According to harmonic transition-state theory on RPBE//rev-vdW-DF2, the reaction Pt(cyclo[CH2CH2CHCHCH2CHCHCH])(CH3)2* → Pt(CH3)2* + cyclo[CH2CH2CHCHCH2CHCHCH]* on Si-terminated PtSi(011) (axes b < a < c) (remark: the saddle is mainly another motion than the bond's breaking) has a log10 of the forward rate coefficient in s⁻¹ at 200 °C of 3.3, a log10 of the forward rate coefficient in s⁻¹ at 300 °C of 5.1 and a log10 of the forward rate coefficient in s⁻¹ at 400 °C of 6.3.
At the harmonic transition-state theory on r²SCAN+rVV10//rev-vdW-DF2 level, the reaction Ru(C2H5)Cp(CO)2* + O* → Ru(C2H4)Cp(CO)2* + OH* on Ru(0001) (remark: the same calculation in rev-vdW-DF2 missed its lab check on barriers) shows a log10(kf/s⁻¹) at 200 °C, per site at unit coverages of -3.9, a log10(kf/s⁻¹) at 300 °C, per site at unit coverages of -1.0, a log10(kf/s⁻¹) at 400 °C, per site at unit coverages of 1.0 and a 300 °C reverse rate constant per site at unit coverages, log10(k/s⁻¹) of -9.7.
At the harmonic transition-state theory on r²SCAN+rVV10//rev-vdW-DF2 level, H–O bond cleavage in adsorbed OH, leaving H* and O*, on Al3Ta(110) with Al termination (remark: the same calculation in rev-vdW-DF2 missed its lab check on barriers) shows a log10 of the forward rate coefficient in s⁻¹ at 200 °C of 3.7, a log10 of the forward rate coefficient in s⁻¹ at 300 °C of 5.3 and a log10 of the forward rate coefficient in s⁻¹ at 400 °C of 6.4.
At the harmonic transition-state theory on rev-vdW-DF2 level, the reaction Ir(MeCp)(cod)* + H* → Ir(cod)* + MeCpH* on Ir(111) (MeCpH: 1-methylcyclopentadiene, cod: 1,5-cyclooctadiene) (remark: this method missed its lab check on barriers; the saddle is only one stage's, and another may be higher; DFT didn't follow the whole path) shows a log10(kf/s⁻¹) at 200 °C, per site at unit coverages of 4.2, a log10(kf/s⁻¹) at 300 °C, per site at unit coverages of 5.6, a log10(kf/s⁻¹) at 400 °C, per site at unit coverages of 6.6 and a 300 °C reverse rate constant per site at unit coverages, log10(k/s⁻¹) of -14.0.
According to harmonic transition-state theory on rev-vdW-DF2, COH* ⟶ CO* + H* at the Al-terminated (110) facet of γ-phase TiAl (remark: this method missed its lab check on barriers) has a log10 of the forward rate coefficient in s⁻¹ at 200 °C of 7.3, a log10 of the forward rate coefficient in s⁻¹ at 300 °C of 8.3, a log10 of the forward rate coefficient in s⁻¹ at 400 °C of 9.1 and a 300 °C reverse rate constant per site at unit coverages, log10(k/s⁻¹) of -0.7.
At the harmonic transition-state theory on optB88-vdW//rev-vdW-DF2 level, *WOCl → *WO + *Cl over W(110) (remark: the same calculation in rev-vdW-DF2 missed its lab check on barriers) shows a log10 of the forward rate coefficient in s⁻¹ at 200 °C of 4.9, a log10 of the forward rate coefficient in s⁻¹ at 300 °C of 6.3, a log10 of the forward rate coefficient in s⁻¹ at 400 °C of 7.3 and a 300 °C reverse rate constant per site at unit coverages, log10(k/s⁻¹) of 11.8.
According to harmonic transition-state theory on optB88-vdW//rev-vdW-DF2, the reaction CH3CH* + O* → CH2CH* + OH* on Rh(211) (remark: the same calculation in rev-vdW-DF2 missed its lab check on barriers) has a log10(kf/s⁻¹) at 200 °C, per site at unit coverages of 1.9, a log10(kf/s⁻¹) at 300 °C, per site at unit coverages of 3.6, a log10(kf/s⁻¹) at 400 °C, per site at unit coverages of 4.9 and a 300 °C reverse rate constant per site at unit coverages, log10(k/s⁻¹) of 1.4.
According to harmonic transition-state theory on rev-vdW-DF2, the reaction PH2* → PH* + H* on Si-terminated tetragonal MoSi2(112) (remark: this method missed its lab check on barriers) has a log10 of the forward rate coefficient in s⁻¹ at 200 °C of 6.8, a log10 of the forward rate coefficient in s⁻¹ at 300 °C of 7.8, a log10 of the forward rate coefficient in s⁻¹ at 400 °C of 8.4 and a 300 °C reverse rate constant per site at unit coverages, log10(k/s⁻¹) of 4.4.
At the harmonic transition-state theory on rev-vdW-DF2 level, the reaction Ti(CH3CH(CH3)O)2* + H* → Ti(CH3CH(CH3)O)* + CH3CH(CH3)OH* on Si-terminated C54-TiSi2(111) (remark: this method missed its lab check on barriers; the saddle is only one stage's, and another may be higher; DFT didn't follow the whole path) shows a log10(kf/s⁻¹) at 200 °C, per site at unit coverages of 0.9, a log10(kf/s⁻¹) at 300 °C, per site at unit coverages of 3.1, a log10(kf/s⁻¹) at 400 °C, per site at unit coverages of 4.7 and a 300 °C reverse rate constant per site at unit coverages, log10(k/s⁻¹) of 10.9.
At the harmonic transition-state theory on r²SCAN+rVV10//rev-vdW-DF2 level, the reaction SiH2F2* → SiHF2* + H* on Si-terminated Mo3Si(110) (remark: the same calculation in rev-vdW-DF2 missed its lab check on barriers; no saddle was found on the path) shows a log10 of the forward rate coefficient in s⁻¹ at 200 °C of 8.6, a log10 of the forward rate coefficient in s⁻¹ at 300 °C of 9.5, a log10 of the forward rate coefficient in s⁻¹ at 400 °C of 10.1 and a log10 γ at 300 °C, γ = reaction probability per gas-surface collision of 0.0.
According to harmonic transition-state theory on optB88-vdW//rev-vdW-DF2, the reaction Mo(CH2CHCH2)(Cp)* → Mo(CH2CHCH2)* + (Cp)* on Mo(111) (remark: the same calculation in rev-vdW-DF2 missed its lab check on barriers; DFT didn't follow the whole path) has a log10 of the forward rate coefficient in s⁻¹ at 200 °C of 2.8, a log10 of the forward rate coefficient in s⁻¹ at 300 °C of 4.6, a log10 of the forward rate coefficient in s⁻¹ at 400 °C of 5.8 and a 300 °C reverse rate constant per site at unit coverages, log10(k/s⁻¹) of 0.9.
At the harmonic transition-state theory on r²SCAN+rVV10//rev-vdW-DF2 level, TaCl4* → TaCl3* + Cl* on the N-terminated ε-TaN(10-11) surface (remark: the same calculation in rev-vdW-DF2 missed its lab check on barriers) shows a log10 of the forward rate coefficient in s⁻¹ at 200 °C of 10.4, a log10 of the forward rate coefficient in s⁻¹ at 300 °C of 10.8, a log10 of the forward rate coefficient in s⁻¹ at 400 °C of 11.1 and a 300 °C reverse rate constant per site at unit coverages, log10(k/s⁻¹) of 3.8.
According to harmonic transition-state theory on optB88-vdW//rev-vdW-DF2, the reaction AlHI* → AlH* + I* on Al/Rh-terminated RhAl(110) (remark: the same calculation in rev-vdW-DF2 missed its lab check on barriers; a bond is so stretched that an adsorbate may be little more than its pieces) has a log10 of the forward rate coefficient in s⁻¹ at 200 °C of 6.6, a log10 of the forward rate coefficient in s⁻¹ at 300 °C of 7.6 and a log10 of the forward rate coefficient in s⁻¹ at 400 °C of 8.2.
At the harmonic transition-state theory on r²SCAN+rVV10//rev-vdW-DF2 level, the dissociation of adsorbed Mo(NH)(CO)2 into adsorbed MoN(CO)2 and H on Mo/N-terminated β-Mo2N(001) (remark: the same calculation in rev-vdW-DF2 missed its lab check on barriers) shows a log10 of the forward rate coefficient in s⁻¹ at 200 °C of 4.1, a log10 of the forward rate coefficient in s⁻¹ at 300 °C of 5.7, a log10 of the forward rate coefficient in s⁻¹ at 400 °C of 6.8 and a 300 °C reverse rate constant per site at unit coverages, log10(k/s⁻¹) of 4.7.
At the harmonic transition-state theory on RPBE//rev-vdW-DF2 level, the reaction CH3NH2* → CH2NH2* + H* on Al-terminated θ-CuAl2(001) shows a log10 of the forward rate coefficient in s⁻¹ at 200 °C of -3.8, a log10 of the forward rate coefficient in s⁻¹ at 300 °C of -1.0, a log10 of the forward rate coefficient in s⁻¹ at 400 °C of 1.0, a 300 °C reverse rate constant per site at unit coverages, log10(k/s⁻¹) of 1.7 and a log10 γ at 300 °C, γ = reaction probability per gas-surface collision of -12.6.
At the harmonic transition-state theory on r²SCAN+rVV10//rev-vdW-DF2 level, breakdown of CH2NCC already adsorbed on Ni/Si-terminated NiSi(111) into CH2* and CCN* (remark: the same calculation in rev-vdW-DF2 missed its lab check on barriers) shows a log10 of the forward rate coefficient in s⁻¹ at 200 °C of -0.8, a log10 of the forward rate coefficient in s⁻¹ at 300 °C of 1.9, a log10 of the forward rate coefficient in s⁻¹ at 400 °C of 3.8 and a 300 °C reverse rate constant per site at unit coverages, log10(k/s⁻¹) of -7.2.
According to harmonic transition-state theory on r²SCAN+rVV10//rev-vdW-DF2, the loss of a single Cl ligand (Al(acac)Cl2* → Al(acac)Cl* + Cl*) on IrAl(110) with mixed Al/Ir termination (acac: acetylacetonate) (remark: the same calculation in rev-vdW-DF2 missed its lab check on barriers) has a log10 of the forward rate coefficient in s⁻¹ at 200 °C of 8.9, a log10 of the forward rate coefficient in s⁻¹ at 300 °C of 9.6, a log10 of the forward rate coefficient in s⁻¹ at 400 °C of 10.0, a 300 °C reverse rate constant per site at unit coverages, log10(k/s⁻¹) of 6.6 and a log10 γ at 300 °C, γ = reaction probability per gas-surface collision of 0.0.
At the harmonic transition-state theory on optB88-vdW//rev-vdW-DF2 level, the reaction CNH* → CN* + H* on Si-terminated ZrSi2(021) (axes c < a < b) (remark: the same calculation in rev-vdW-DF2 missed its lab check on barriers) shows a log10 of the forward rate coefficient in s⁻¹ at 200 °C of 7.4, a log10 of the forward rate coefficient in s⁻¹ at 300 °C of 8.5, a log10 of the forward rate coefficient in s⁻¹ at 400 °C of 9.4 and a 300 °C reverse rate constant per site at unit coverages, log10(k/s⁻¹) of 2.2.
At the harmonic transition-state theory on r²SCAN+rVV10//rev-vdW-DF2 level, the reaction CH2CHO* → CH2CO* + H* on Cu(111) (remark: the same calculation in rev-vdW-DF2 missed its lab check on barriers) shows a log10 of the forward rate coefficient in s⁻¹ at 200 °C of 2.5, a log10 of the forward rate coefficient in s⁻¹ at 300 °C of 4.5, a log10 of the forward rate coefficient in s⁻¹ at 400 °C of 6.0 and a 300 °C reverse rate constant per site at unit coverages, log10(k/s⁻¹) of 9.3.
According to harmonic transition-state theory on rev-vdW-DF2, the reaction SiH2F* → SiHF* + H* on Ni-terminated δ-Ni2Si(100) (axes b < a < c) (remark: this method missed its lab check on barriers) has a log10 of the forward rate coefficient in s⁻¹ at 200 °C of 10.5, a log10 of the forward rate coefficient in s⁻¹ at 300 °C of 11.1, a log10 of the forward rate coefficient in s⁻¹ at 400 °C of 11.5 and a 300 °C reverse rate constant per site at unit coverages, log10(k/s⁻¹) of 13.1.
According to harmonic transition-state theory on RPBE//rev-vdW-DF2, the reaction CH2CHNH2* → CHCHNH2* + H* on Al/Ni-terminated NiAl(110) has a log10 of the forward rate coefficient in s⁻¹ at 200 °C of 4.2, a log10 of the forward rate coefficient in s⁻¹ at 300 °C of 5.6, a log10 of the forward rate coefficient in s⁻¹ at 400 °C of 6.6, a 300 °C reverse rate constant per site at unit coverages, log10(k/s⁻¹) of 7.2 and a log10 γ at 300 °C, γ = reaction probability per gas-surface collision of -13.2.
At the harmonic transition-state theory on rev-vdW-DF2 level, CH2CNCH2(a) → CH2CN(a) + CH2(a) at the Si-terminated NiSi2(111) surface (remark: this method missed its lab check on barriers) shows a log10 of the forward rate coefficient in s⁻¹ at 200 °C of 4.1, a log10 of the forward rate coefficient in s⁻¹ at 300 °C of 5.9, a log10 of the forward rate coefficient in s⁻¹ at 400 °C of 7.2 and a 300 °C reverse rate constant per site at unit coverages, log10(k/s⁻¹) of 5.0.